r²SCAN+rVV10 run on heterostructure of monolayer GaSe on polar monolayer CuBiP₂Se₆, √3×√3 on 1×1 cells, rotated by 30°, the polar layer strained to fit (remark: not checked against measurements) finished: biaxial strain of the CuBiP2Se6 layer = -0.93 %, magnitude of the electrostatic potential step across a lone CuBiP2Se6 layer on this lattice = 0.298 V, biaxial strain of the GaSe layer = 0.00 %